Calculated properties

At the HSE06 hybrid DFT level, H_i near the a-Al2O3/a-InGaZn4O7 interface (z = 4.5 Å into a-Al2O3 (z = 0 at interface 1), nearest bonded atoms 1 O at q = +1 and 2 Al at q = -1) (remark: one site in one model; this method missed its lab check) shows a 1H isotropic hyperfine interaction at the main spin-bearing atom, charge state 0 of 1399.6 MHz. At the HSE06 hybrid DFT level, missing O atom with 2 H atoms added, near the boundary of amorphous HfO2 on amorphous InGaZn4O7 (at a depth of 0.2 Å in amorphous HfO2 from interface 1) (remark: one site in one model; this method missed its lab check) shows a 1H isotropic hyperfine interaction at the main spin-bearing atom, charge state +1 of 364.2 MHz. At the HSE06 hybrid DFT level, H_i near the a-HfO2/a-In2O3 interface (z = 5.4 Å into a-HfO2 (z = 0 at interface 2), nearest bonded atoms 1 O at q = +1 and 2 Hf at q = -1) (remark: one site in one model; this method missed its lab check) shows a 1H isotropic hyperfine interaction at the main spin-bearing atom, charge state 0 of 1035.5 MHz. At the HSE06 hybrid DFT level, interstitial H near the interface of SiO2 on Si(001) under 1.5% biaxial compression (z = 5.7 Å into a-SiO2 (z = 0 at interface 1), nearest bonded atoms 1 O at q = +1 and 1 Si at q = -1) (remark: one site in one model; this method missed its lab check) shows a 1H isotropic hyperfine interaction at the main spin-bearing atom, charge state 0 of 1467.6 MHz. According to HSE06 hybrid DFT, interstitial H in the near-interface region of a pseudomorphic Al0.25Ga0.75N/GaN(0001) heterostructure (in GaN, 2.7 Å from the Ga-face GaN(0001)/Al0.25Ga0.75N interface (no. 1), bonded to 1 N for q = +1 and 3 Ga for q = -1) (remark: one site in one model; this method missed its lab check) has a 1H isotropic hyperfine interaction at the main spin-bearing atom, charge state 0 of 1198.6 MHz. According to HSE06 hybrid DFT, interstitial H near the interface of amorphous Al2O3 on amorphous In3GaZn2O8 (3.2 Å into the amorphous Al2O3 from interface 1, bonded to 1 O at charge +1, bonded to 3 Al at charge -1) (remark: one site in one model; this method missed its lab check) has a 1H isotropic hyperfine interaction at the main spin-bearing atom, charge state 0 of 1344.5 MHz. According to HSE06 hybrid DFT, a near-interface interstitial H atom in the Al2O3-on-GaN(0001) stack (5.1 Å inside GaN from interface 2, where its N face (000-1) meets Al2O3, charge +1 geometry bonded to 1 N, charge -1 geometry bonded to 3 Ga) (remark: one site in one model; this method missed its lab check) has a 1H isotropic hyperfine interaction at the main spin-bearing atom, charge state 0 of 1179.6 MHz. According to HSE06 hybrid DFT, interstitial H near the interface of amorphous Al2O3 on β-Ga2O3(-201) (z = 5.3 Å into a-Al2O3 (z = 0 at interface 1), nearest bonded atoms 1 O at q = +1 and 2 Al at q = -1) (remark: one site in one model; this method missed its lab check) has a 1H isotropic hyperfine interaction at the main spin-bearing atom, charge state 0 of 1273.4 MHz. At the HSE06 hybrid DFT level, interstitial H near the monoclinic HfO2(001)/amorphous SiO2 interface (z = 6.3 Å into a-SiO2 (z = 0 at interface 1), nearest bonded atoms 1 O at q = +1 and 1 Si at q = -1) (remark: one site in one model; this method missed its lab check) shows a 1H isotropic hyperfine interaction at the main spin-bearing atom, charge state 0 of 1459.2 MHz. According to HSE06 hybrid DFT, interstitial H near the interface of nitrided SiO2 on 4H-SiC(11-20) (5.3 Å into the 4H-SiC from interface 2, bonded to 1 C + 1 Si at charge +1, bonded to 4 Si at charge -1) (remark: one site in one model; this method missed its lab check) has a 1H isotropic hyperfine interaction at the main spin-bearing atom, charge state 0 of 1057.1 MHz. At the HSE06 hybrid DFT level, H interstitial (H_i) near the interface, o-Hf0.5Zr0.5O2(100) on a-SiO2 (2.7 Å from interface 2 in a-SiO2, bonded to 1 O for q = +1 and to 1 Si + 1 Zr for q = -1) (remark: one site in one model; this method missed its lab check) shows a 1H isotropic hyperfine interaction at the main spin-bearing atom, charge state 0 of 1452.8 MHz. At the HSE06 hybrid DFT level, the Sn_In-H complex near the amorphous Al2O3/bixbyite In2O3(001) interface (0.9 Å deep in bixbyite-phase In2O3, relative to interface 1) (remark: one site in one model; the passivant doesn't stay bonded at the defect; its depth differs with its charge; this method missed its lab check) shows a 1H isotropic hyperfine interaction at the main spin-bearing atom, charge state +1 of 1193.8 MHz. According to HSE06 hybrid DFT, interstitial H near the interface of SiO2 on the polar faces of Al0.25Ga0.75N (4.8 Å into the Al0.25Ga0.75N from interface 2, the N face, (000-1), of Al0.25Ga0.75N against SiO2, bonded to 1 N at charge +1, bonded to 2 Al + 1 Ga at charge -1) (remark: one site in one model; this method missed its lab check) has a 1H isotropic hyperfine interaction at the main spin-bearing atom, charge state 0 of 1164.3 MHz. According to HSE06 hybrid DFT, H_i near the a-Al2O3/a-InGa3Zn2O8 interface (z = 2.6 Å into a-Al2O3 (z = 0 at interface 1), nearest bonded atoms 1 O at q = +1 and 1 Al at q = -1) (remark: one site in one model; this method missed its lab check) has a 1H isotropic hyperfine interaction at the main spin-bearing atom, charge state 0 of 840.7 MHz.